First-principles data

Within DFT (PBEsol), Mn4P3 (C2/m) is found to have a softest optical mode frequency at q = 0 (negative if unstable) of 98.14 cm^-1.
Within MACE-MPA-0 (machine-learned potential), NbTaCr₂C₄ (P2/m) is found to have a softest optical mode frequency at q = 0 (negative if unstable) of -100.5 cm^-1.
LaSr₂O₃F (P4/nmm) was studied in SevenNet-0+D3(BJ) (machine-learned potential), where its softest optical mode frequency at q = 0 (negative if unstable) equals -160.1 cm^-1.
Within DFT (PBEsol), GaAl₂Co₄Mn (Pmmm) is found to have a softest optical mode frequency at q = 0 (negative if unstable) of 104.5 cm^-1.
Within DFT (PBEsol), orthoenstatite-type magnesium metagermanate (ε_biax = -2.25% in the (001) plane, all other strains zero) is found to have a softest optical mode frequency at q = 0 (negative if unstable) of 51.48 cm^-1.
Sn₄Ca₂Sr (Immm) was studied in r2SCAN meta-GGA, where its softest optical mode frequency at q = 0 (negative if unstable) equals 31.20 cm^-1.
Within PBEsol+D3(BJ), HgCdSSe (P3m1) (-1.6% equibiaxial strain in (0001)) is found to have a softest optical mode frequency at q = 0 (negative if unstable) of 18.00 cm^-1.
Within SevenNet-0 (machine-learned potential), Pb2ZnSe2Te (I-4m2) is found to have a softest optical mode frequency at q = 0 (negative if unstable) of 10.33 cm^-1.
Within MACE-MPA-0 (machine-learned potential), Sc4STe5 (C2/m) is found to have a softest optical mode frequency at q = 0 (negative if unstable) of 52.38 cm^-1.
Within PET-OMAD-S (machine-learned potential), Ag₇Ge (Fm3̄m) is found to have a softest optical mode frequency at q = 0 (negative if unstable) of 41.17 cm^-1.
C₂H₆Cl₂SO (P2₁) (at 2 GPa) was studied in r²SCAN+D3(BJ), where its softest optical mode frequency at q = 0 (negative if unstable) equals 47.94 cm^-1.
Within SevenNet-0 (machine-learned potential), V4Mo3Mn (P4/mmm) is found to have a softest optical mode frequency at q = 0 (negative if unstable) of 39.54 cm^-1.
Within r2SCAN meta-GGA, Li2SnF6 (P321) is found to have a softest optical mode frequency at q = 0 (negative if unstable) of 63.60 cm^-1, a mean electronic dielectric constant ε_∞ of 2.103, an isotropically averaged refractive index n(λ → ∞) of 1.450 and a birefringence (n_e − n_o) of -0.020.
Within DFT (PBEsol), TiCo4Ir (F-43m) is found to have a softest optical mode frequency at q = 0 (negative if unstable) of 107.4 cm^-1.
In₃NaAs₂S₂ (P4̄m2) was studied in BEEF-vdW (remark: doubtful: the result may have an error that comes from the set-up or the analysis), where its softest optical mode frequency at q = 0 (negative if unstable) equals 40.81 cm^-1.
Mn₄TiSc (P4/mmm) was studied in PET-OMat-S (machine-learned potential), where its softest optical mode frequency at q = 0 (negative if unstable) equals 117.0 cm^-1.